First-principles data

W3Sn (Pm-3n) was studied in WC (remark: doubtful: it includes the strain energy of another functional's geometry), where its ΔE<sub>f</sub> equals 0.38 eV/atom.

cubic MoReIrGe (F-43m, no. 216) (in the MoMnIrGe lattice) was studied in r2SCAN, where its average DOS within approximately ±0.2 eV of the Fermi level equals 0.929 states/eV per atom, its Fermi velocity averaged over the Fermi surface equals 3.021 10⁵ m/s, its polycrystalline shear modulus in the Voigt-Reuss-Hill approximation equals 23.40 GPa, its E<sub>VRH</sub> equals 68.62 GPa, its C<sub>11</sub> equals 353.2 GPa and its C<sub>12</sub> equals 334.5 GPa.

tetragonal Ni<sub>3</sub>Pt<sub>5</sub>Si<sub>4</sub> (I-42m, no. 121) (I-42m atomic arrangement with 42% mixed pairs) was studied in optPBE-vdW, where its volume equals 14.8 Å³ per atom.

Within r2SCAN, PdGe (P63/mmc) is found to have an average DOS within approximately ±0.2 eV of the Fermi level of 0.370 states/eV per atom, a Fermi velocity averaged over the Fermi surface of 8.998 10⁵ m/s, a polycrystalline shear modulus in the Voigt-Reuss-Hill approximation of 27.89 GPa, an E<sub>VRH</sub> of 78.31 GPa, a total energy with respect to the Pnma structure of 98.73 meV per atom and a Poisson's ratio (Voigt–Reuss–Hill average) of 0.404.